DFT results

a-In–Ga–Zn–O with cation ratio In:Ga:Zn = 10:1:1, 6 Zn atoms, sample 4, generated by quenching, no defect introduced | HSE06 on r²SCAN geometries (remark: such values missed their lab check; a learned potential made the glass) | mean size of the quadrupole coupling C_Q of ⁶⁷Zn (over all) 20.1 MHz | mean size of the quadrupole coupling C_Q of ⁶⁷Zn (over the 4 bonded to 4 O) 20.2 MHz
low-density non-crystalline InGaZnO₄ (mass density 5.24 g/cm³), without defects | LAK on r²SCAN geometries (remark: such values missed their lab check; a learned potential made the glass) | mean size of the quadrupole coupling C_Q of ⁶⁷Zn (highest of 8 quenched samples) 30.0 MHz | scatter (1σ) of the mean size of the quadrupole coupling C_Q of ⁶⁷Zn (over 8 quenched samples) 2.2 MHz | mean size of the quadrupole coupling C_Q of ⁷¹Ga (mean over 8 quenched samples) 15.9 MHz | mean size of the quadrupole coupling C_Q of ⁷¹Ga (lowest of 8 quenched samples) 13.9 MHz | mean size of the quadrupole coupling C_Q of ⁷¹Ga (highest of 8 quenched samples) 17.5 MHz | scatter (1σ) of the mean size of the quadrupole coupling C_Q of ⁷¹Ga (over 8 quenched samples) 1.1 MHz
a-In–Ga–Zn–O with cation ratio In:Ga:Zn = 1:1:2, without defects | LAK on r²SCAN geometries (remark: such values missed their lab check; a learned potential made the glass) | mean size of the quadrupole coupling C_Q of ⁶⁷Zn (highest of 6 quenched samples) 24.0 MHz | scatter (1σ) of the mean size of the quadrupole coupling C_Q of ⁶⁷Zn (over 6 quenched samples) 1.3 MHz | mean size of the quadrupole coupling C_Q of ⁷¹Ga (mean over 6 quenched samples) 15.6 MHz | mean size of the quadrupole coupling C_Q of ⁷¹Ga (lowest of 6 quenched samples) 13.4 MHz | mean size of the quadrupole coupling C_Q of ⁷¹Ga (highest of 6 quenched samples) 17.0 MHz | scatter (1σ) of the mean size of the quadrupole coupling C_Q of ⁷¹Ga (over 6 quenched samples) 1.3 MHz
a-In–Ga–Zn–O with cation ratio In:Ga:Zn = 2:2:1, 14 Zn atoms, sample 3, generated by quenching, no defect introduced | LAK on r²SCAN geometries (remark: such values missed their lab check; a learned potential made the glass) | mean size of the quadrupole coupling C_Q of ⁶⁷Zn (over all) 25.0 MHz | mean size of the quadrupole coupling C_Q of ⁶⁷Zn (over the 8 bonded to 4 O) 22.4 MHz | mean size of the quadrupole coupling C_Q of ⁶⁷Zn (over the 3 bonded to 5 O) 19.1 MHz
a-In–Ga–Zn–O with cation ratio In:Ga:Zn = 3:1:1, 14 Zn atoms, sample 3, generated by quenching, no defect introduced | r2SCAN (remark: such values missed their lab check; a learned potential made the glass) | mean size of the quadrupole coupling C_Q of ⁶⁷Zn (over all) 25.2 MHz | mean size of the quadrupole coupling C_Q of ⁶⁷Zn (over the 12 bonded to 4 O) 24.9 MHz
a-In–Ga–Zn–O with cation ratio In:Ga:Zn = 2:3:1, 12 Zn atoms, sample 2, generated by quenching, no defect introduced | r2SCAN (remark: such values missed their lab check; a learned potential made the glass) | mean size of the quadrupole coupling C_Q of ⁶⁷Zn (over all) 21.7 MHz | mean size of the quadrupole coupling C_Q of ⁶⁷Zn (over the 9 bonded to 4 O) 20.3 MHz | mean size of the quadrupole coupling C_Q of ⁶⁷Zn (over the 3 bonded to 5 O) 25.8 MHz
amorphous In-Zn-O with In:Zn = 1:3, without defects | r²SCAN with semicore states (remark: such values missed their lab check; a learned potential made the glass) | mean size of the quadrupole coupling C_Q of ⁶⁷Zn (highest of 4 quenched samples) 21.8 MHz | scatter (1σ) of the mean size of the quadrupole coupling C_Q of ⁶⁷Zn (over 4 quenched samples) 0.6 MHz
a-In–Ga–Zn–O with cation ratio In:Ga:Zn = 2:1:2, 28 Zn atoms, sample 4, generated by quenching, no defect introduced | LAK on r²SCAN geometries (remark: such values missed their lab check; a learned potential made the glass) | mean size of the quadrupole coupling C_Q of ⁶⁷Zn (over all) 21.7 MHz | mean size of the quadrupole coupling C_Q of ⁶⁷Zn (over the 22 bonded to 4 O) 21.9 MHz | mean size of the quadrupole coupling C_Q of ⁶⁷Zn (over the 5 bonded to 5 O) 19.3 MHz
a-In–Ga–Zn–O with cation ratio In:Ga:Zn = 2:1:3, 36 Zn atoms, sample 1, generated by quenching, no defect introduced | LAK on r²SCAN geometries (remark: such values missed their lab check; a learned potential made the glass) | mean size of the quadrupole coupling C_Q of ⁶⁷Zn (over all) 23.5 MHz | mean size of the quadrupole coupling C_Q of ⁶⁷Zn (over the 30 bonded to 4 O) 21.9 MHz | mean size of the quadrupole coupling C_Q of ⁶⁷Zn (over the 4 bonded to 5 O) 22.7 MHz
a-In–Ga–Zn–O with cation ratio In:Ga:Zn = 1:2:1, 18 Zn atoms, sample 4, generated by quenching, no defect introduced | r2SCAN (remark: such values missed their lab check; a learned potential made the glass) | mean size of the quadrupole coupling C_Q of ⁶⁷Zn (over all) 24.2 MHz | mean size of the quadrupole coupling C_Q of ⁶⁷Zn (over the 17 bonded to 4 O) 24.4 MHz
amorphous In-Zn oxide (In:Zn = 1:1), 36 Zn atoms, defect-free, quenched sample 2 | LAK on r²SCAN geometries (remark: such values missed their lab check; a learned potential made the glass) | mean size of the quadrupole coupling C_Q of ⁶⁷Zn (over all) 20.3 MHz | mean size of the quadrupole coupling C_Q of ⁶⁷Zn (over the 30 bonded to 4 O) 20.8 MHz | mean size of the quadrupole coupling C_Q of ⁶⁷Zn (over the 6 bonded to 5 O) 17.7 MHz
a-In–Ga–Zn–O with cation ratio In:Ga:Zn = 3:1:2, 24 Zn atoms, sample 1, generated by quenching, no defect introduced | HSE06 on r²SCAN geometries (remark: such values missed their lab check; a learned potential made the glass) | mean size of the quadrupole coupling C_Q of ⁶⁷Zn (over all) 19.4 MHz | mean size of the quadrupole coupling C_Q of ⁶⁷Zn (over the 21 bonded to 4 O) 19.5 MHz | mean size of the quadrupole coupling C_Q of ⁶⁷Zn (over the 3 bonded to 5 O) 19.1 MHz